Calculations on the (001) surface plane of tetragonal double perovskite Ba₂HoTaO₆ with r2SCAN meta-GGA yield a specific surface energy of 1.2 J m-2.
Calculations on the (110) surface plane of altaite (PbTe) with r2SCAN+rVV10 yield a specific surface energy of 0.4 J m-2.
Calculations on the (11-20) surface of KLa5Ti5O18 in R3 with r2SCAN meta-GGA yield a specific surface energy of 1.2 J m-2.
With r2SCAN meta-GGA, we obtain for the (210) surface plane of orthorhombic B2 Ni1 Ta1 in Pnma (NM calculation) a specific surface energy of 2.8 J m-2.
With r2SCAN+rVV10, we obtain for the (111) surface of HgPo in Fm-3m (remark: perhaps lowered by a distortion) a specific surface energy of 0.4 J m-2.
With r2SCAN meta-GGA, we obtain for the (01-15) surface of NaSn2P2 in R-3m a specific surface energy of 0.5 J m-2.
With r2SCAN meta-GGA, we obtain for the (331) surface plane of cubic Cd1 Ge1 Li2 in F4̄3m a specific surface energy of 0.7 J m-2.
Calculations on the (100) surface plane of cubic Ga1 Nb6 Te1 in Pm3̄ with DFT (PBEsol) yield a specific surface energy of 2.1 J m-2.
With r2SCAN meta-GGA, we obtain for the (112̄0) surface plane of NiAs-type BeTe a specific surface energy of 0.1 J m-2.
Calculations on the (114) surface of PrPd5Cu2 in I4/mmm with DFT (PBEsol) yield a specific surface energy of 1.5 J m-2.